{"compound": "monoclinic Sc8IrPd2", "space_group": "C2/m, #12", "method": "r2SCAN", "unscreened free-carrier plasma energy ħω_p [eV]": 1.71, "smallest principal value of unscreened ħω_p [eV]": 1.38, "position of the lowest plasmon resonance [eV]": 12.71, "total solar absorptance of an opaque surface [%]": 49, "luminous transmittance T_lum for a 10 nm thin film [%]": 31, "hyperbolic window width [eV]": 0.00}
{"compound": "trigonal Sc2WRu3", "space_group": "P-3m1, #164", "method": "r2SCAN", "unscreened free-carrier plasma energy ħω_p [eV]": 3.95, "smallest principal value of unscreened ħω_p [eV]": 3.87, "position of the lowest plasmon resonance [eV]": 10.66, "total solar absorptance of an opaque surface [%]": 43, "luminous transmittance T_lum for a 10 nm thin film [%]": 13, "hyperbolic window width [eV]": 0.00}
{"compound": "tetragonal Y2Cu4Ga3Ge", "space_group": "P-4m2, #115", "method": "r2SCAN", "unscreened free-carrier plasma energy ħω_p [eV]": 5.57, "smallest principal value of unscreened ħω_p [eV]": 4.86, "position of the lowest plasmon resonance [eV]": 14.19, "plasmonic figure of merit −ε′/ε″ at 633 nm": 0.64, "total solar absorptance of an opaque surface [%]": 36, "luminous transmittance T_lum for a 10 nm thin film [%]": 33}
{"compound": "orthorhombic Mg5RuZn6", "space_group": "Cmmm, #65", "method": "r2SCAN", "unscreened free-carrier plasma energy ħω_p [eV]": 4.72, "smallest principal value of unscreened ħω_p [eV]": 3.57, "position of the lowest plasmon resonance [eV]": 12.69, "plasmonic figure of merit −ε′/ε″ at 633 nm": 0.34, "total solar absorptance of an opaque surface [%]": 32, "luminous transmittance T_lum for a 10 nm thin film [%]": 15}
{"compound": "cubic Laves phase GdFe2", "method": "r2SCAN", "unscreened free-carrier plasma energy ħω_p [eV]": 3.30, "position of the lowest plasmon resonance [eV]": 8.59, "total solar absorptance of an opaque surface [%]": 42, "luminous transmittance T_lum for a 10 nm thin film [%]": 20, "⟨ε2^inter⟩ (800–2500 nm)": 38}
{"compound": "orthorhombic KPt5Ge2", "space_group": "Immm, #71", "method": "r2SCAN", "unscreened free-carrier plasma energy ħω_p [eV]": 4.42, "smallest principal value of unscreened ħω_p [eV]": 3.47, "position of the lowest plasmon resonance [eV]": 13.85, "plasmonic figure of merit −ε′/ε″ at 633 nm": 0.10, "total solar absorptance of an opaque surface [%]": 41, "luminous transmittance T_lum for a 10 nm thin film [%]": 22}
{"compound": "monoclinic Pd4Au3Bi2", "space_group": "C2/m, #12", "method": "r2SCAN", "unscreened free-carrier plasma energy ħω_p [eV]": 5.31, "smallest principal value of unscreened ħω_p [eV]": 4.10, "plasmonic figure of merit −ε′/ε″ at 633 nm": 0.31, "total solar absorptance of an opaque surface [%]": 37, "luminous transmittance T_lum for a 10 nm thin film [%]": 27, "hyperbolic window width [eV]": 0.00}
{"compound": "monoclinic CuP2", "space_group": "C2/c, #15", "method": "r2SCAN", "unscreened free-carrier plasma energy ħω_p [eV]": 4.48, "smallest principal value of unscreened ħω_p [eV]": 2.91, "total solar absorptance of an opaque surface [%]": 53, "luminous transmittance T_lum for a 10 nm thin film [%]": 29, "hyperbolic window width [eV]": 0.14, "⟨ε2^inter⟩ (800–2500 nm)": 12}